First-principles data

1. Nb6ZrCl18 (R-3): r2SCAN+rVV10 abs(C_Q) for Nb 12.0 MHz, highest nuclear quadrupole resonance frequency of niobium 2.00 MHz